Computed values

- BaMg4SiSb2 (R-3m): r²SCAN computed smallest valence-to-conduction band separation at the same k-point 1.35 eV
- MgGa2S4 (R-3m, #166): HSE computed smallest valence-to-conduction band separation at the same k-point 2.29 eV
- ordered K0.6Na0.4I (Immm, #71): HSE computed smallest valence-to-conduction band separation at the same k-point 4.80 eV, computed band gap with SOC 4.46 eV
- AgAuF4 (P4/mbm, #127): r²SCAN+rVV10 computed smallest valence-to-conduction band separation at the same k-point 1.45 eV